formula & symmetry & system & theory & result \\
\hline
L12 Ag3In & - & shear strain of +3.38% between the [001] and [110] directions & DFT (r2SCAN) & density of states within about 0.2 eV of the Fermi energy 0.289 states/eV per atom; average electron speed at the Fermi level 12.62 10⁵ m/s; shear stress σs 0.783 GPa \\
ZrTi3Ag4 & P4mm & - & r²SCAN+rVV10 & density of states within about 0.2 eV of the Fermi energy 0.578 states/eV per atom \\
TaPd5 & Cmmm & (010)-plane biaxial strain: +2.4% & GAM & density of states within about 0.2 eV of the Fermi energy 0.581 states/eV per atom; elastic strain energy 10.47 meV/atom; mean in-plane stress σ∥ (positive = tensile) 4.129 GPa \\
Cd3SnS3Se & R3m & - & DFT (LDA) & density of states within about 0.2 eV of the Fermi energy 0.109 states/eV per atom \\